DFT results

Calculations on NiCo2HfO6 in R3 (+2.4% biaxial strain in the (0001) plane) with PBEsol yield a strain normal to the (0001) plane of -3.312 %. With mBJ, we obtain for Ba3SrGe2O8 in Amm2 (+4.5% shear strain between [100] and [010]) a hole mass (harmonic mean over directions) of 2.177 m_e. Calculations on GaBAs2 in R3m with r2SCAN yield a shear modulus (Hill average) of 67.29 GPa, a Young's modulus (Hill average) of 163.1 GPa, an elastic constant C11 of 182.3 GPa, an elastic constant C12 of 44.19 GPa and an elastic constant C13 of 40.94 GPa. With PBEsol, we obtain for ZnBeTe2 in P-4m2 (biaxially strained by +0.75% in the (001) plane) a static permittivity of 10.1.